Simulation summary

YNi4In (space group F-43m)
functional: r²SCAN
mass density: 8.54 g/cm³
decomposition energy (negative if stable): -19 meV per atom
cohesive energy of the solid: 4.54 eV/atom
DOS at EF: 0.67 per eV per atom

Y4AsSe3 (space group I4/mmm)
functional: r²SCAN
mass density: 5.75 g/cm³
decomposition energy (negative if stable): 2 meV per atom
cohesive energy of the solid: 5.37 eV/atom
DOS at EF: 0.41 per eV per atom

NbRu3B (space group Pm-3m)
functional: r²SCAN
attenuation length at a wavelength of 30.4 nm from time-dependent DFT: 9.0 nm
attenuation length at a wavelength of 58.4 nm from time-dependent DFT: 5.2 nm
reflectivity at 30.4 nm (TDDFT): 3.2 %
reflectivity at 58.4 nm (TDDFT): 34.2 %

Na2Te4O9 (space group P-1)
functional: r2SCAN's bands fitted to HSE06's (with spin-orbit coupling)
bandgap of the input band structure (HSE06 with SOC): 4.20 eV

MgMoTeO6 (space group P21212)
functional: DD-r2SCANH with spin-orbit coupling
calculated band gap Eg: 5.01 eV

CuGe2P3 (space group Cc)
functional: r2SCAN+rVV10
static dielectric constant: 17.0

Na5HP2O8 (space group Pm)
functional: a learned potential, on a structure that the potential relaxed and DFT didn't
volume after relaxation with a machine-learning interatomic potential instead of DFT: 12.79 Å^3/atom
energy of formation ΔEf from a machine-learned interatomic potential at the geometry optimized with that potential rather than DFT: -2.338 eV/atom
energy relative to competing phases from a machine-learning potential, on a geometry optimized with the potential but not with DFT: 42 meV per atom

SrS3 (space group Aea2)
functional: r²SCAN
mass density: 3.03 g/cm³
decomposition energy (negative if stable): 33 meV per atom